Hf3Zr3Ru4Ir2 [#51], superlattice with a 2 + 2 repeat by r2SCAN => mean Zr–neighbor distance (8 nearest neighbors) 2.851 Å
HfZrI4Cl2 [#5], superlattice with a 1 + 1 repeat by r2SCAN+D3(BJ) => mean Zr–neighbor distance (8 nearest neighbors) 2.880 Å, mean Hf–neighbor distance (8 nearest neighbors) 2.853 Å